Simulation summary

At the r2SCAN level, VCrAlC (P6_3mc, #186) shows a 3d-projected electron count per V site in the occupied bands of 3.9, an E_F-referenced center of mass of the occupied V 3d partial DOS of -2.55 eV, a 3d-projected electron count per Cr site in the occupied bands of 5.1, an E_F-referenced center of mass of the occupied Cr 3d partial DOS of -2.62 eV, a 3p-projected electron count per Al site in the occupied bands of 2.3 and an E_F-referenced center of mass of the occupied Al 3p partial DOS of -3.53 eV. At the r2SCAN+rVV10 shifted to the HSE06 gap level, C13H10FNO (P-1) shows a long-wavelength limit of the optical refractive index n_∞ of 1.83, a high-frequency relative permittivity of 3.36, a real part of the complex refractive index at 589 nm of 1.89, a zero-frequency electronic birefringence Δn(0) of 0.430, a birefringence (λ = 589 nm) of 0.501 and a ν_d of 18.